First-principles data

| crystal | symmetry | case | method | remark | net magnetic moment [μB per atom] |
|---|---|---|---|---|---|
| MnFe3PtNi3 | Imm2 | - | r²SCAN | - | 1.9 |
| UPtAl (10-10) surface | P-62m | 17.8 Å slab | r²SCAN | - | 0.8 |
| FeTeO3F (001) surface | P21/c | 12.3 Å slab | HSE06 | not the ground state | 0.8 |
| CrNi5 | Amm2 | - | BEEF-vdW | doubtful | 0.2 |